When the reaction Ru(C6H6)(chd) → Ru(C6H6)* + chd (Ru(C6H6)(chd) = (benzene)(1,3-cyclohexadiene)ruthenium) on hydroxylated m-ZrO2(-111) with 4.5 bridging OH/nm² (1.33 nm² cell) is calculated with ωB97M-V//r²SCAN+rVV10 (remark: not checked against measurements), the reaction energy from the separated reactants to the adsorbed products is 0.35 eV, the ΔE_rxn (separated reactants → separated products) is 1.11 eV, the annealed-surface reaction energy, separated reactants to separated products is 0.83 eV and the desorption energy of the gaseous by-product is 0.77 eV.

We ran rev-vdW-DF2//r²SCAN+rVV10 on the reaction O-[C3H9Si]* + Hf(NMe2)4 → O-Hf(NMe2)3* + [C3H9Si]NMe2 (Hf(NMe2)4 = tetrakis(dimethylamido)hafnium) at a full inhibitor layer of (dimethylamino)trimethylsilane (bound by SiMe3(NMe2) → SiC3H9* + C2H6N*; 1.1 per nm²) on Mo(110) with a (2×1) overlayer of 0.5 ML O in threefold hollow sites (1.82 nm² cell) (remark: not checked against measurements; other bonds change too) and found that its reaction energy from the separated reactants to the adsorbed products is -0.65 eV and its ΔE_rxn (separated reactants → separated products) is -1.01 eV.

When the reaction Ru(dmpd)2 → C14H21Ru* + H* (by C-H scission; Ru(dmpd)2 = bis(2,4-dimethylpentadienyl)ruthenium) at a full inhibitor layer of aniline (bound by aniline → C6H6N* + ½ H2; 5.4 per nm²), less one molecule per cell, on clean Cu(111) surface (1.48 nm² cell) is calculated with optB88-vdW//r²SCAN+rVV10 (remark: not checked against measurements; a product has no bond to the surface, and might desorb), the reaction energy from the separated reactants to the adsorbed products is 0.87 eV.

We ran HSE06-D3(BJ)//r²SCAN+rVV10 on the reaction Ge-H* + PH2(tBu) → Ge-tBu* + PH3 (PH2(tBu) = (tert-butyl)phosphine) on Ge(100)-(2×1), with one H on each dimer atom (1.28 nm² cell) (remark: not checked against measurements) and found that its ΔE_rxn (separated reactants → separated products) is -0.41 eV.

We ran HSE06-D3(BJ)//r²SCAN+rVV10 on the reaction O-H* + HfCl4 → O-HfCl3* + HCl at a full inhibitor layer of aniline (bound by aniline + OH* → C6H6N* + H2O; 3.3 per nm²) on OH-terminated hexagonal La2O3(0001) at a coverage of 10.0 OH nm⁻² (1.20 nm² cell) (remark: not checked against measurements; the slab has a lower form; the surface has many forms, and lower ones may exist) and found that its ΔE_rxn (separated reactants → separated products) is 0.80 eV.

When the reaction MoOCl4 → MoCl4* + O* on bare Ru(10-10) (0.92 nm² cell) is calculated with RPBE//r²SCAN+rVV10 (remark: not checked against measurements; its electronic state is in doubt; r2SCAN+rVV10's magnetism here may be an artefact), the E(adsorbed products) − E(separated reactants), with the surface annealed is -3.85 eV.

We ran r²SCAN+rVV10 on the reaction [C6H7N]* + HfCl4 → [C6H7N]·HfCl4 at a full inhibitor layer of aniline (bound by aniline → aniline*; 0.9 per nm²) on amorphous Al2O3 with 7.2 × 10¹⁴ F atoms/cm² (1.11 nm² cell) (remark: not checked against measurements; one patch of a glass that a learned potential made; the slab has a lower form) and found that its ΔE_rxn (separated reactants → separated products) is 1.12 eV.

We ran optB88-vdW//r²SCAN+rVV10 on the reaction [C6H7N]* + HfCl4 → [C6H7N]·HfCl4* at a full inhibitor layer of aniline (bound by aniline → C6H6N* + H*; 1.7 per nm²) on bare amorphous HfO2 (1.19 nm² cell) (remark: not checked against measurements; one patch of a glass that a learned potential made) and found that its reaction energy from the separated reactants to the adsorbed products is -1.61 eV and its ΔE_rxn (separated reactants → separated products) is 1.25 eV.

We ran optB88-vdW//r²SCAN+rVV10 on the reaction N-H* + Hf(MeCp)2Me(OMe) → N-Hf(MeCp)2(OMe)* + CH4 (Hf(MeCp)2Me(OMe) = methoxo(methyl)bis(methylcyclopentadienyl)hafnium) on α-cristobalite SiO2(101) with 4.9 NH2 per nm² (1.63 nm² cell) (remark: not checked against measurements; the slab has a lower form; the surface is metastable, as it has a lower form) and found that its reaction energy from the separated reactants to the adsorbed products is -2.04 eV, its ΔE_rxn (separated reactants → separated products) is -1.74 eV and its desorption energy of the gaseous by-product is 0.31 eV.

When the reaction Ru(C5H5)* + H2 → RuH* + CpH on AlN(0001), with NH2 on three in four of the top Al atoms and NH3 on the rest, carrying the product of N-H* + RuCp2 → N-Ru(C5H5)* + CpH (1.00 nm² cell) is calculated with optB88-vdW//r²SCAN+rVV10 (remark: not checked against measurements; the polar slab has an unscreened field; the reference surface relaxed to a lower form), the reaction energy from the separated reactants to the adsorbed products is 0.99 eV.

When the reaction O-H* + HfCl4 → O-HfCl3* + HCl at a full inhibitor layer of pyridine (bound by pyridine → C5H4N* + H*; 2.0 per nm²), less one molecule per cell, on amorphous MoO3 with 4.1 OH/nm² (model of the native oxide on Mo) (1.46 nm² cell) is calculated with rev-vdW-DF2//r²SCAN+rVV10 (remark: not checked against measurements; one patch of a glass that a learned potential made), the ΔE_rxn (separated reactants → separated products) is -0.81 eV.

We ran rev-vdW-DF2//r²SCAN+rVV10 on the reaction Mo(NMe2)4 → C8H23MoN4* + H* (by C-H scission; Mo(NMe2)4 = tetrakis(dimethylamido)molybdenum) at a full inhibitor layer of aniline (bound by aniline → C6H6N* + ½ H2; 2.7 per nm²), less one molecule per cell, on bare W(110) (1.48 nm² cell) (remark: not checked against measurements) and found that its reaction energy from the separated reactants to the adsorbed products is -1.38 eV.